First-principles data

pristine Cu(100), ordered monolayer of the phosphonic acid C11H25O3P (R-PO(OH)2 → RPO3H* + ½ H2, R = undecyl) by BEEF-vdW on rev-vdW-DF2 geometries (remark: this kind of calculation missed its lab check; at one density or more, a proton has passed between the heads, so the equation gives their average form) => grafting density giving the lowest per-molecule energy (of 3.94, 4.51 and 5.26) 4.51 molecules/nm²
clean α-Al2O3(0001) surface, ordered monolayer of the phosphonic acid C4H11O3P (R-PO(OH)2 → RPO3H* + H*, R = butyl, H* on a surface anion) by r²SCAN+rVV10 on rev-vdW-DF2 geometries (remark: this kind of calculation missed its lab check; at one density or more, protons moved, so the layer isn't quite the equation's product; at one density or more, includes a rearrangement of the surface) => grafting density giving the lowest per-molecule energy (of 2.56, 3.41 and 5.11) 2.56 molecules/nm²
pristine Co(0001), ordered monolayer of the alcohol C8H18O (R-OH → RO* + ½ H2, R = octyl) by BEEF-vdW on rev-vdW-DF2 geometries (remark: this kind of calculation missed its lab check) => grafting density giving the lowest per-molecule energy (of 3.81, 4.76 and 5.44) 3.81 molecules/nm²
α-cristobalite SiO2(101) with 4.9 single silanols per nm², ordered monolayer of the silanetriol C6H8O3Si (O-H* + R-Si(OH)3 → O-Si(OH)2R* + H2O, R = phenyl) by optB88-vdW on rev-vdW-DF2 geometries (remark: this kind of calculation missed its lab check; the silanes aren't cross-linked; at one density or more, includes a rearrangement of the surface) => grafting density σ with the lower energy per molecule (tested at 2.45 and 4.9) 2.45 molecules/nm²
clean Cu2O(111) surface, ordered monolayer of the sulfonic acid C8H18O3S (R-SO3H → RSO3* + H*, R = octyl, H* on a surface anion) by r²SCAN+rVV10 on rev-vdW-DF2 geometries (remark: this kind of calculation missed its lab check; a non-stoichiometric surface may be more stable; at one density or more, not every molecule is bonded to the surface; at one density or more, protons moved, so the layer isn't quite the equation's product; at one density or more, includes a rearrangement of the surface) => grafting density σ with the lower energy per molecule (tested at 3.23 and 4.84) 3.23 molecules/nm²
bare Ru(0001), ordered monolayer of the alcohol C18H38O (R-OH → RO* + ½ H2, R = octadecyl) by BEEF-vdW on rev-vdW-DF2 geometries (remark: this kind of calculation missed its lab check) => grafting density giving the lowest per-molecule energy (of 3.97, 4.54 and 5.29) 5.29 molecules/nm²
HfO2(001) (monoclinic, clean surface), ordered monolayer of the thiol C12H23F3S (R-SH → RS* + H*, R = 12,12,12-trifluorododecyl, H* on a surface anion) by optB88-vdW on rev-vdW-DF2 geometries (remark: this kind of calculation missed its lab check; at one density or more, includes a rearrangement of the surface) => grafting density σ with the lower energy per molecule (tested at 2.53 and 3.79) 2.53 molecules/nm²
bare W(110), ordered monolayer of the amine C6H7N (R-NH2 → RNH2*, R = phenyl) by optB88-vdW on rev-vdW-DF2 geometries (remark: this kind of calculation missed its lab check) => grafting density giving the lowest per-molecule energy (of 3.54, 4.04 and 4.72) 3.54 molecules/nm²
pristine Mo(110), ordered monolayer of the alkyne C8H6 (R-C≡CH → RCC* + ½ H2, R = phenyl) by rev-vdW-DF2 (remark: this kind of calculation missed its lab check) => grafting density giving the lowest per-molecule energy (of 3.58, 4.09 and 4.77) 3.58 molecules/nm²
WO3(001) (monoclinic, clean surface), ordered monolayer of the alcohol C8H18O (R-OH → RO* + H*, R = octyl, H* on a surface anion) by r²SCAN+rVV10 on rev-vdW-DF2 geometries (remark: this kind of calculation missed its lab check; at one density or more, protons moved, so the layer isn't quite the equation's product) => grafting density σ with the lower energy per molecule (tested at 1.84 and 3.69) 3.69 molecules/nm²
bare anatase TiO2(101), ordered monolayer of the thiol C12H26S (R-SH → RS* + H*, R = dodecyl, H* on a surface anion) by optB88-vdW on rev-vdW-DF2 geometries (remark: this kind of calculation missed its lab check; at one density or more, protons moved, so the layer isn't quite the equation's product) => grafting density giving the lowest per-molecule energy (of 2.58, 3.45 and 5.17) 2.58 molecules/nm²
H-terminated Si(111) (one H per surface Si atom), ordered monolayer of the alkene C14H12 (Si-H* + R-CH=CH2 → Si-CH2CH2R*, R = biphenyl-4-yl) by BEEF-vdW on rev-vdW-DF2 geometries (remark: this kind of calculation missed its lab check) => grafting density giving the lowest per-molecule energy (of 3.13, 3.91 and 5.21) 3.91 molecules/nm²